Simulation summary

| Formula | Symmetry | Case | Functional | Surface energy σ [J m⁻²] |
|---|---|---|---|---|
| Lu3Mg2CrS8 | R-3m | (0001) surface | DFT-r2SCAN | 0.90 |